{"compound": "MoH(CO)3* fragmentation step giving MoH(CO)2* + CO* on an Mo(110) slab", "method": "r²SCAN+rVV10//rev-vdW-DF2", "remark": "this method puts whole depositions too far uphill", "reaction energy with each species adsorbed separately [eV]": -0.21}
{"compound": "reaction Ru(C2H5)Cp(CO)2* + O* → Ru(cyclo[CCHCHCHCH])(C2H5)(CO)2* + OH* on Ru(10-11)", "method": "optB88-vdW//rev-vdW-DF2", "remark": "this method puts whole depositions too far uphill; a ligand is bound by another atom than usual; a pose with a barely broken bond is lower", "reaction energy with each species adsorbed separately [eV]": -0.65}